{"formula": "CaF2-type PtGa2", "experiment": "a = 5.923 Å (cubic)", "xc": "PBEsol", "cell length a [Å]": 5.922, "calculated density [g/cm3]": 10.70, "mean nearest-neighbour distance [Å]": 2.564}